DFT results

When Ge incorporated on the Sn sublattice in a sheet of SnPtO<sub>4</sub> (Ge doping level: 25%) is calculated with HSEsol, the calculated largest energy gap near the Fermi level is 3.726 eV and the calculated highest occupied to lowest unoccupied eigenvalue gap is 3.726 eV.

When MgSc<sub>3</sub>Ni<sub>2</sub> (101) (P4/mmm) (film thickness 9.1 Å) is calculated with DFT-LDA, the D(E) averaged from about 0.2 eV below to about 0.2 eV above E<sub>F</sub> is 0.997 states/eV per atom.

We ran HSE06 hybrid DFT on KBiSSe (11-20) (R3m) (film thickness 6.2 Å) and found that its average nearest-neighbor distance ⟨d<sub>NN</sub>⟩ is 2.729 angstrom, its slab thickness d between the centres of the outermost atoms is 4.632 angstrom and its minimum atomic pair distance r<sub>min</sub> is 2.425 angstrom.

When BaAg<sub>2</sub>AlSe<sub>4</sub> (010) (I222) (film thickness 10.7 Å) is calculated with r²SCAN+SOC, the work function Φ is 5.78 eV.

We ran GGA-PBEsol on In<sub>3</sub>N<sub>2</sub>P (100) (Imm2) (film thickness 5.6 Å) and found that its surface energy σ is 1.03 J m⁻².

We ran HSE06 hybrid DFT on MgLa<sub>2</sub>Co<sub>2</sub> (100) (C2/m) (film thickness 8.7 Å) and found that its work function Φ is 2.75 eV.

We ran r²SCAN+rVV10 on the (001) surface of V10Mn (C2/m) (14.6 Å film) and found that its work function Φ is 4.03 eV.

When the (11-20) surface of Au3Cu (R-3m) (8.5 Å film) is calculated with r²SCAN+SOC (remark: doubtful: it includes the strain energy of another functional's geometry), the surface energy σ is 1.23 J m⁻².

When the (010) surface of Ge3Si (Pmm2) (13.0 Å film, hydrogen-capped) is calculated with HSE12s, the ionization potential is 4.58 eV.

When ZnCdGaNO2 (P21) is calculated with HSE06 hybrid DFT, the mass per unit volume is 6.212 g/cm^3, the average nearest-neighbor distance ⟨d<sub>NN</sub>⟩ is 1.962 angstrom, the unit cell dimension a is 5.743 angstrom, the cell length b is 5.385 angstrom, the c lattice constant is 5.816 angstrom and the β (conventional cell) is 119.3 degrees.

When InAl4PAs4 (Cm) is calculated with GGA-PBEsol, the lowest optical phonon frequency at Γ (imaginary shown as negative) is 56.85 cm-1.

We ran GGA-PBEsol on Cu<sub>2</sub>FeAlO<sub>4</sub> (P-3m1) (remark: doubtful) and found that its atomic volume is 9.8 Å3/atom.

We ran DD-r²SCANH on W incorporated on the Al sublattice in magnesium aluminate (MgAl<sub>2</sub>O<sub>4</sub>) (Cmcm) (1 of 12 replaced) and found that its calculated highest occupied to lowest unoccupied eigenvalue gap is 4.871 eV, its total spin moment per cell is 3 μ_B and its maximum atom-resolved spin moment is 1.660 μ_B.

When TiPt<sub>7</sub> (100) (I4/mmm) (film thickness 3.9 Å) is calculated with HSE06 hybrid DFT (remark: doubtful: it includes the strain energy of another functional's geometry), the surface energy σ is 2.21 J m⁻².

We ran GGA-PBEsol on a neutral Ta vacancy in Ta2W9Mo (I4/mmm) (24-atom cell) and found that its D(E) averaged from about 0.4 eV below to about 0.4 eV above E<sub>F</sub> is 0.559 states/eV per atom.

We ran PET-OMat-S (machine-learned potential) on LiTi<sub>3</sub>Co<sub>8</sub>Si<sub>4</sub> (Pm-3m) and found that its B<sub>0</sub> is 190 GPa.

We ran GGA-PBEsol on Ca<sub>3</sub>PdGa<sub>3</sub>Ge<sub>2</sub> (10-10) (P-62m) (film thickness 6.0 Å) and found that its D(E) averaged from about 0.2 eV below to about 0.2 eV above E<sub>F</sub> is 0.885 states/eV per atom.

We ran SCAN+rVV10 on a neutral In-on-Ga antisite in InGaAl2N4 (Amm2) (32-atom cell, from the pure elements) (remark: doubtful: it includes the strain energy of another functional's geometry) and found that its formation enthalpy is 1.03 eV.

We ran r2SCAN meta-GGA on Rh<sub>4</sub>Co (001) (C2/m) (film thickness 11.2 Å) and found that its net magnetization is 0.76 Bohr magnetons per atom.

We ran r2SCAN meta-GGA on a neutral vacancy on the Si sublattice (next to 1 C) in Si<sub>4</sub>C<sub>3</sub>Sn (R3m) (32-atom supercell) and found that its D(E) averaged from about 0.4 eV below to about 0.4 eV above E<sub>F</sub> is 0.131 states/eV per atom.

When a neutral Sr-on-Mg antisite in Sr<sub>6</sub>Mg<sub>2</sub>N (Fm-3m) (36-atom supercell) is calculated with optB88-vdW, the D(E) averaged from about 0.4 eV below to about 0.4 eV above E<sub>F</sub> is 0.958 states/eV per atom.

We ran r2SCAN meta-GGA on ZrRuSb (F-43m) and found that its D(E) averaged from about 0.2 eV below to about 0.2 eV above E<sub>F</sub> is 1.304 states/eV per atom and its average Fermi velocity is 2.917 10⁵ m/s.

We ran GGA-PBEsol on Si incorporated on the P sublattice (site 1 of 5) in Ga<sub>5</sub>AlP<sub>5</sub>As (P3m1) (1 of 15 replaced) and found that its substitution energy is 1.61 eV.

We ran DFT-LDA on Ga substituting for Mn in Ag2MnI4 (P-42m) (1 in 4) and found that its total spin moment per cell is 15.99 μ_B and its maximum atom-resolved spin moment is 4.628 μ_B.

We ran TASK on a neutral Fe-on-Cr antisite in Mn<sub>2</sub>Cr<sub>3</sub>FeO<sub>8</sub> (R-3m) (28-atom supercell) and found that its total spin moment per cell is 10 μ_B and its maximum atom-resolved spin moment is 4.452 μ_B.

When W3S4Te2 (Cm) is calculated with r2SCAN meta-GGA (remark: doubtful: it includes the strain energy of another functional's geometry), the formation enthalpy is -0.60 eV/atom.

When TaW<sub>3</sub>Mo<sub>4</sub> (P2/m) is calculated with PET-OMat-S (machine-learned potential), the atomic volume is 16.2 Å3/atom.

We ran HSE06 hybrid DFT on HfTiNi<sub>2</sub>Si<sub>2</sub> (Amm2) and found that its D(E) averaged from about 0.4 eV below to about 0.4 eV above E<sub>F</sub> is 0.358 states/eV per atom.

We ran MS-PBEl on a (001) thin film of WCr (~12 Å thick, outermost W replaced by V) (remark: doubtful) and found that its net magnetization is 0.41 Bohr magnetons per atom.

We ran HSEsol on Tm<sub>2</sub>Au<sub>2</sub>In (P4/mbm) and found that its calculated E<sub>g</sub> is 0.00 eV.

We ran r2SCAN meta-GGA on Ni<sub>3</sub>Sn (I4/mmm) and found that its unit cell dimension a is 3.774 angstrom, its c lattice constant is 7.055 angstrom, its mass per unit volume is 9.741 g/cm^3, its average nearest-neighbor distance ⟨d<sub>NN</sub>⟩ is 2.583 angstrom and its minimum atomic pair distance r<sub>min</sub> is 2.583 angstrom.

When a neutral vacancy on the Sr sublattice in SrCa<sub>2</sub>WN<sub>4</sub> (Pmn2<sub>1</sub>) (32-atom supercell) is calculated with HSE06 hybrid DFT, the calculated largest energy gap near the Fermi level is 2.735 eV, the calculated highest occupied to lowest unoccupied eigenvalue gap is 0.170 eV, the total spin moment per cell is 2 μ_B and the maximum atom-resolved spin moment is 0.427 μ_B.